Computed values

- ordered Mg0.5Zn0.5O (Pmc2_1), Cd at the Zn position, atomically ordered alloy: DD-RSH-CAM (remark: this charge state isn't settled) closest cadmium–oxygen distance, charge state +2 2.05 angstrom, Cd displacement from the ideal lattice site, charge state +2 0.46 angstrom
- ordered Hf0.5Zr0.5O2 (P2_1), Cd at the Hf position, atomically ordered alloy: HSE06 (remark: this charge state isn't settled) closest cadmium–oxygen distance, charge state +2 2.15 angstrom, Cd displacement from the ideal lattice site, charge state +2 0.10 angstrom